Computed values

crystal  symmetry  system  method  remark  result
Pb2MoO4  P2_1/c, monoclinic  temperature: 300  Boltzmann equation in r²SCAN+U  without scattering by spins  mean phonon thermal conductivity κph at 300 K calculated using r2SCAN with a Hubbard U correction 2.46 W/(m K); lattice thermal conductivity along the least conductive direction at 300 K (BTE, r2SCAN+U) 2.03 W/(m K); κL,max/κL,min at 300 K from the r²SCAN+U phonon BTE 1.62
K5Cu3O4  P-1, triclinic  temperature: 300  Boltzmann equation in r²SCAN+U  -  mean phonon thermal conductivity κph at 300 K calculated using r2SCAN with a Hubbard U correction 1.01 W/(m K); lattice thermal conductivity along the least conductive direction at 300 K (BTE, r2SCAN+U) 0.68 W/(m K); κL,max/κL,min at 300 K from the r²SCAN+U phonon BTE 1.99; average phonon linewidth-to-frequency ratio at 300 K from the Boltzmann transport equation with r2SCAN+U 5.01 %; κC/(κP + κC) at T = 300 K (r2SCAN+U phonon BTE) 30.65 %
MgGeWO6  P4_2nm, tetragonal  temperature: 300  Boltzmann equation in r²SCAN+U  -  mean phonon thermal conductivity κph at 300 K calculated using r2SCAN with a Hubbard U correction 11.3 W/(m K); lattice thermal conductivity along the least conductive direction at 300 K (BTE, r2SCAN+U) 9.49 W/(m K); κL,max/κL,min at 300 K from the r²SCAN+U phonon BTE 1.29; average phonon linewidth-to-frequency ratio at 300 K from the Boltzmann transport equation with r2SCAN+U 1.57 %; κC/(κP + κC) at T = 300 K (r2SCAN+U phonon BTE) 4.75 %
Mg8Ni5O14  P-1, triclinic  temperature: 300  Boltzmann equation in r²SCAN+U  without scattering by spins  mean phonon thermal conductivity κph at 300 K calculated using r2SCAN with a Hubbard U correction 10.68 W/(m K); lattice thermal conductivity along the least conductive direction at 300 K (BTE, r2SCAN+U) 10.06 W/(m K); κL,max/κL,min at 300 K from the r²SCAN+U phonon BTE 1.12